Computed values

At the SevenNet-0 (machine-learned potential) level, V6SnGe (Pm-3) shows a G_Hill of 48.43 GPa, a Young's modulus (Voigt–Reuss–Hill average) of 132.2 GPa, an elastic stiffness coefficient c11 of 220.3 GPa, an elastic stiffness coefficient c12 of 134.2 GPa, an elastic stiffness coefficient c44 of 52.37 GPa and a VRH Poisson's ratio of 0.365. At the HSE06 hybrid DFT level, CuCr5Se8 (F-43m) (biaxial ε∥ = +2.4%, (001) plane) shows a net magnetization of 1.07 μB/atom.